Simulation summary

r2SCAN gives Ga(Si) in Cu7Si (Fm-3m) (substituted fraction x = 1/4) a unit-cell parameter a of 7.183 Å, a mean distance between the dopant and its 12 nearest neighbours of 2.569 Å and a change in average atomic volume of 0.678 %. vdW-DF2 predicts that neutral V(Pt) (site 1 of 2) in Pt3RuY4 (P4/mmm) (vs. pure elements, 32 atoms/cell) (remark: doubtful: it includes the strain energy of another functional's geometry) has a formation energy of 2.22 eV. r2SCAN+rVV10 gives Co(Ni) in B4NiZr (Cmmm) (substituted fraction x = 1/4) an average DOS within approximately ±0.4 eV of the Fermi level of 0.294 states/eV per atom. r2SCAN gives PbS(11-20) surface (P63/mmc) (film 6.1 angstroms in thickness) a surface energy σ of 0.57 J m-2. r2SCAN gives full-Heusler AlAu2Sc(110) surface (film 6.9 angstroms in thickness) a work function Φ of 4.06 eV. PBEsol predicts that AlBa2Pt2(10-10) surface (R-3m) (film 6.3 angstroms in thickness) has a surface energy σ of 0.80 J m-2. PET-OMat-S (machine-learned potential) predicts that the (10-11) surface of Ti2PdCu2Zn2 (R-3m) (7.2 Å film) has a surface energy σ of 1.84 J m-2. r2SCAN predicts that BCaN3Sr2 (P4/mmm) has an E_form of -1.15 eV/atom. PBEsol+DMFT gives Cr substituting for Mn in Mn2Fe4PdNi5 (P2/m) (1 in 4) a largest screened d-shell local moment in the paramagnetic phase of 3.317 Bohr magnetons and a maximum instantaneous local moment of a d shell of 3.531 Bohr magnetons. r2SCAN gives neutral H(i) in AuIn4Ti5 (P4/mmm) (vs. pure elements, 40 atoms/cell) a formation energy of 0.08 eV. PBEsol predicts that AsHf2P(11-20) surface (R3m) (film 10.9 angstroms in thickness) has a work function Φ of 4.03 eV. r2SCAN gives the (010) surface of V2Se3 (Cm) (5.2 Å film) (remark: doubtful: the cells may be in different spin or electronic states, so their differences needn't come from the stated change) an average DOS within approximately ±0.2 eV of the Fermi level of 0.263 states/eV per atom. TASK gives Ge(Si) in delta-Al3FeSi2 (Pbcn) (substituted fraction x = 1/8) an average DOS within approximately ±0.4 eV of the Fermi level of 0.233 states/eV per atom. HSEsol predicts that the (11-20) surface of BaRh2Zn (R-3m) (8.8 Å film) has a calculated electronic band gap of 0.00 eV. HSE06 gives CoF2O6S2 (P-3) a magnetic moment per atom of 0.27 μ_B/atom. r2SCAN+rVV10 gives neutral Te(Mo) (site 1 of 2) in Mo2Te8VW (P1) (24-site supercell) a mean radial displacement of the defect's first coordination shell (positive outward) of 0.307 Å and a maximum host-atom displacement of 0.710 Å. LDA gives a sheet of Hf2Se8TiZr (P2) (1L) an ionization potential (IP) of 5.78 eV. PET-OMAD-S (machine-learned potential) predicts that BaGaMgSn2(100) surface (I-4m2) (film 4.7 angstroms in thickness) has a surface energy σ of 0.54 J m-2. HSE06 gives Sr2Ir3AuGa4 (C222) an average DOS within approximately ±0.4 eV of the Fermi level of 0.382 states/eV per atom. vdW-DF2 predicts that Au(Rh) in B2BaRh3 (P6/mmm) (substituted fraction x = 1/18) has an average DOS within approximately ±0.4 eV of the Fermi level of 0.375 states/eV per atom. SOGGA predicts that NiSi2Zr (Cmcm) has an average DOS within approximately ±0.4 eV of the Fermi level of 0.249 states/eV per atom. HSE06 gives neutral V(Mg) in CoMg (Fd-3m) (24-atom host supercell, Co-rich regime) (remark: doubtful: it includes the strain energy of another functional's geometry) a formation energy of 0.86 eV. EAM (force field) predicts that CoTa(110) surface (Cmcm) (film 8.5 angstroms in thickness) has a surface energy σ of 2.13 J m-2. PBEsol gives Ru3Ga2Al (Cmmm) (remark: without LO-TO splitting) a highest-frequency Γ mode without LO–TO splitting of 328 cm-1.